Simulation summary

crystal & space group & method & result \\
\hline
LaCu2Zn9 & I41/amd & r²SCAN & reflectivity at 450 nm 64 %; reflectivity at 550 nm 68 %; reflectivity at 633 nm 65 %; reflectivity at 650 nm 65 % \\
AuY$_4$PTe$_2$ & P2/m & r2SCAN+rVV10 & D(E$_F$) with spin-orbit interaction 0.58 per eV per atom \\
Al$_2$ZnAu$_4$Ca & R$\bar{3}$m & r²SCAN & lightness (L*) 87; CIELAB a* 2; CIELAB yellow-blue coordinate b* 4; metric chroma C*$_{ab}$ 5 \\
Zn$_7$Cu$_2$Sc$_3$ & R$\bar{3}$m & r²SCAN & C$_{11}$ 166 GPa; C$_{12}$ 65.3 GPa; C$_{13}$ 63.7 GPa; C$_{33}$ 190 GPa; C$_{44}$ 53.4 GPa; C$_{14}$ 1.2 GPa \\